Co2 Sc1 Zr3 in Pmc21; r2SCAN; 3d orbital population per Sc atom (occupied states): 1.8; occupied Sc 3d band center relative to the Fermi level: -1.55 eV; 4d orbital population per Zr atom (occupied states): 3.2; occupied Zr 4d band center relative to the Fermi level: -1.80 eV; 3d orbital population per Co atom (occupied states): 7.9; occupied Co 3d band center relative to the Fermi level: -2.10 eV
ordered FrGa0.5Al0.5Se2 in C2; r2SCAN+rVV10; 4s orbital population per Ga atom (occupied states): 1.0; centre of gravity of the occupied Ga 4s states with respect to the top of the valence band: -6.62 eV; 4p orbital population per Ga atom (occupied states): 1.8; 3p orbital population per Al atom (occupied states): 1.7; 4p orbital population per Se atom (occupied states): 4.8; centre of gravity of the occupied Se 4p states with respect to the top of the valence band: -1.56 eV
La2Ir3AgSn4 in P-4m2; r2SCAN; 5d orbital population per La atom (occupied states): 2.1; occupied La 5d band center relative to the Fermi level: -2.32 eV; 4f orbital population per La atom (occupied states): 0.2; occupied La 4f band center relative to the Fermi level: -1.65 eV; 5d orbital population per Ir atom (occupied states): 8.2; occupied Ir 5d band center relative to the Fermi level: -2.42 eV
Hf1 In1 Ir2 in I4/mmm; r2SCAN; 5p orbital population per In atom (occupied states): 2.3; occupied In 5p band center relative to the Fermi level: -4.16 eV
Rb3K2NpO6 in C2/m; r2SCAN; 4p orbital population per Rb atom (occupied states): 5.9; centre of gravity of the occupied Rb 4p states with respect to the top of the valence band: -10.03 eV; 3p orbital population per K atom (occupied states): 6.0; centre of gravity of the occupied K 3p states with respect to the top of the valence band: -11.97 eV; 6d orbital population per Np atom (occupied states): 1.8; centre of gravity of the occupied Np 6d states with respect to the top of the valence band: -2.51 eV
Br2 O4 Sr3 Te1 in Amm2; r2SCAN; 2p orbital population per O atom (occupied states): 5.2; centre of gravity of the occupied O 2p states with respect to the top of the valence band: -1.86 eV
Al3 Ge2 Mn1 Sc3 in P-62m; r2SCAN; 3d orbital population per Sc atom (occupied states): 1.9; occupied Sc 3d band center relative to the Fermi level: -2.07 eV; 3d orbital population per Mn atom (occupied states): 5.9; occupied Mn 3d band center relative to the Fermi level: -2.36 eV; 3p orbital population per Al atom (occupied states): 2.4; occupied Al 3p band center relative to the Fermi level: -3.53 eV
Ag1 Al12 Ga6 in R-3; r2SCAN; 4d orbital population per Ag atom (occupied states): 9.7; occupied Ag 4d band center relative to the Fermi level: -6.55 eV; 4s orbital population per Ga atom (occupied states): 1.2; occupied Ga 4s band center relative to the Fermi level: -5.71 eV; 4p orbital population per Ga atom (occupied states): 2.0; occupied Ga 4p band center relative to the Fermi level: -3.97 eV
AuTeI3 in P1; r2SCAN+rVV10; 5d orbital population per Au atom (occupied states): 9.7; centre of gravity of the occupied Au 5d states with respect to the top of the valence band: -2.82 eV; 5s orbital population per Te atom (occupied states): 2.0; centre of gravity of the occupied Te 5s states with respect to the top of the valence band: -11.40 eV; 5p orbital population per Te atom (occupied states): 3.6; centre of gravity of the occupied Te 5p states with respect to the top of the valence band: -3.49 eV
Ga1 Mo1 Zr1 in Imma; r2SCAN; 4d orbital population per Zr atom (occupied states): 2.9; occupied Zr 4d band center relative to the Fermi level: -1.76 eV; 4d orbital population per Mo atom (occupied states): 5.3; occupied Mo 4d band center relative to the Fermi level: -2.21 eV; 4s orbital population per Ga atom (occupied states): 1.0; occupied Ga 4s band center relative to the Fermi level: -7.17 eV
Ag2 Ga1 Sr1 Zn1 in Imm2; r2SCAN; 4p orbital population per Ga atom (occupied states): 3.0; occupied Ga 4p band center relative to the Fermi level: -2.25 eV
Cu3 Ga4 La2 Zn1 in P-4m2; r2SCAN; 5d orbital population per La atom (occupied states): 2.3; occupied La 5d band center relative to the Fermi level: -2.26 eV; 4f orbital population per La atom (occupied states): 0.2; occupied La 4f band center relative to the Fermi level: -1.65 eV; 3d orbital population per Cu atom (occupied states): 9.7; occupied Cu 3d band center relative to the Fermi level: -3.21 eV
ordered ZrAsSe0.5S0.5 in Imm2; r2SCAN; 4d orbital population per Zr atom (occupied states): 2.9; 4s orbital population per As atom (occupied states): 1.6; occupied As 4s band center relative to the Fermi level: -10.77 eV; 4p orbital population per As atom (occupied states): 3.5; occupied As 4p band center relative to the Fermi level: -2.86 eV; 4p orbital population per Se atom (occupied states): 4.5
Ce2 P1 Rh6 in Fm-3m; r2SCAN; 5d orbital population per Ce atom (occupied states): 2.4; occupied Ce 5d band center relative to the Fermi level: -2.88 eV; 4f orbital population per Ce atom (occupied states): 1.0; occupied Ce 4f band center relative to the Fermi level: -1.54 eV; 4d orbital population per Rh atom (occupied states): 8.2; occupied Rh 4d band center relative to the Fermi level: -2.59 eV
Cr1 Ru2 Sn1 in Fm-3m; r2SCAN; 4d orbital population per Ru atom (occupied states): 7.5; occupied Ru 4d band center relative to the Fermi level: -2.76 eV; 3d orbital population per Cr atom (occupied states): 4.8; occupied Cr 3d band center relative to the Fermi level: -2.36 eV; 5s orbital population per Sn atom (occupied states): 1.2; occupied Sn 5s band center relative to the Fermi level: -8.78 eV
Sc3IrPd2Al3 in P-62m; r2SCAN; 3d orbital population per Sc atom (occupied states): 1.7; occupied Sc 3d band center relative to the Fermi level: -2.07 eV; 5d orbital population per Ir atom (occupied states): 8.1; occupied Ir 5d band center relative to the Fermi level: -3.14 eV; 4d orbital population per Pd atom (occupied states): 9.3; occupied Pd 4d band center relative to the Fermi level: -3.80 eV
Sc12Mg3Hf in P4/mmm; r2SCAN; 3d orbital population per Sc atom (occupied states): 1.9; occupied Sc 3d band center relative to the Fermi level: -0.86 eV; 5d orbital population per Hf atom (occupied states): 3.3; occupied Hf 5d band center relative to the Fermi level: -0.98 eV
B20 PtAl; r2SCAN; 5d orbital population per Pt atom (occupied states): 9.1; occupied Pt 5d band center relative to the Fermi level: -3.98 eV; 3p orbital population per Al atom (occupied states): 2.2; occupied Al 3p band center relative to the Fermi level: -4.60 eV
YNbPt6 in P4/mmm; r2SCAN; 4d orbital population per Y atom (occupied states): 2.2; occupied Y 4d band center relative to the Fermi level: -4.08 eV; 4d orbital population per Nb atom (occupied states): 4.0; occupied Nb 4d band center relative to the Fermi level: -4.35 eV; 5d orbital population per Pt atom (occupied states): 8.9; occupied Pt 5d band center relative to the Fermi level: -4.01 eV
In6GaSn2 in C2/m; r2SCAN; 5s orbital population per In atom (occupied states): 1.3; occupied In 5s band center relative to the Fermi level: -4.62 eV; 5p orbital population per In atom (occupied states): 1.7; occupied In 5p band center relative to the Fermi level: -3.69 eV; 4s orbital population per Ga atom (occupied states): 1.4; occupied Ga 4s band center relative to the Fermi level: -5.12 eV
Al1 Ir1 Y1 in Pbcm; r2SCAN; 4d orbital population per Y atom (occupied states): 2.0; occupied Y 4d band center relative to the Fermi level: -2.36 eV; 5d orbital population per Ir atom (occupied states): 8.2; occupied Ir 5d band center relative to the Fermi level: -2.70 eV; 3p orbital population per Al atom (occupied states): 2.2; occupied Al 3p band center relative to the Fermi level: -3.33 eV
Br6 Ce1 Te4 in C2/m; r2SCAN+rVV10; 5d orbital population per Ce atom (occupied states): 2.0; 4f orbital population per Ce atom (occupied states): 1.0; centre of gravity of the occupied Ce 4f states with respect to the top of the valence band: -1.14 eV; 5s orbital population per Te atom (occupied states): 1.9; centre of gravity of the occupied Te 5s states with respect to the top of the valence band: -10.60 eV; 5p orbital population per Te atom (occupied states): 3.7
YCuSi2 in P21/m; r2SCAN; 4d orbital population per Y atom (occupied states): 2.3; occupied Y 4d band center relative to the Fermi level: -3.13 eV; 3d orbital population per Cu atom (occupied states): 9.7; occupied Cu 3d band center relative to the Fermi level: -4.57 eV; 3p orbital population per Si atom (occupied states): 3.0; occupied Si 3p band center relative to the Fermi level: -4.17 eV
K1 P2 S7 V1 in C2; r2SCAN; 3p orbital population per K atom (occupied states): 6.0; centre of gravity of the occupied K 3p states with respect to the top of the valence band: -13.83 eV; 3d orbital population per V atom (occupied states): 3.6; centre of gravity of the occupied V 3d states with respect to the top of the valence band: -1.68 eV; 3p orbital population per P atom (occupied states): 2.8; 3p orbital population per S atom (occupied states): 4.6